compound  space group  method  calculated band gap [eV]
NaMnH3  P4/mmm  r2SCANh  0.00
Ni₃CaP₆  P2/m  r2SCAN  0.00